Calculated properties

Within r2SCAN+U, GdScWO6 (No. 13) is found to have a density of 7.33 g/cm³ and an energy above competing phases of 7 meV/atom. Within r2SCAN+rVV10, NaMn2CrO6 (No. 193) is found to have a density of 3.92 g/cm³, an energy above competing phases of 26 meV/atom and a cohesive energy of 5.06 eV/atom. Within r2SCAN+rVV10, TbIn4Te5 (No. 166) is found to have a density of 6.65 g/cm³, an energy above competing phases of 61 meV/atom and a states at Fermi level of 0.41 per eV per atom. Within r²SCAN, Sr2CuO2Br2 (No. 139) is found to have a density of 5.03 g/cm³, an energy above competing phases of -27 meV/atom and a cohesive energy of 4.45 eV/atom.